First-principles data

We ran optB88-vdW//rev-vdW-DF2 on CH3CHCH2 adsorbed on the Mo (111) facet (remark: the same calculation in rev-vdW-DF2 missed its lab check on binding energies) and found that its harmonic Gibbs free energy of adsorption at 10 Pa and 200 °C is -0.20 eV, its harmonic Gibbs free energy of adsorption at 10 Pa and 300 °C is 0.07 eV and its harmonic Gibbs free energy of adsorption at 10 Pa and 400 °C is 0.33 eV. We ran r2SCAN+rVV10//rev-vdW-DF2 on CH3CH2OH adsorbed on the Ru (0001) facet (remark: the same calculation in rev-vdW-DF2 missed its lab check on binding energies) and found that its harmonic Gibbs free energy of adsorption at 10 Pa and 200 °C is 0.18 eV, its harmonic Gibbs free energy of adsorption at 10 Pa and 300 °C is 0.42 eV and its harmonic Gibbs free energy of adsorption at 10 Pa and 400 °C is 0.66 eV.